Computed values

compound, symmetry, theory, net magnetization [μB per atom]
wurtzite MgS, -, DFT-r2SCAN, 0.00
monoclinic Sr3Si2As4, C2/c, DFT-r2SCAN, 0.00
orthorhombic ordered Sr0.5Ca0.5F2, Cmc21, r2SCAN+rVV10, 0.00
tetragonal Y2Sc2Tl2O, I4/mmm, DFT-r2SCAN, 0.00
beta-Bi2Ti4O11, -, DFT-HSE06, 0.00
pyrite-type GeO2, -, DFT-r2SCAN, 0.00
monoclinic Ga3Se2S2, C2/m, DFT-r2SCAN, 0.00
tetragonal TiVFe6, P4/mmm, DFT-r2SCAN, 1.34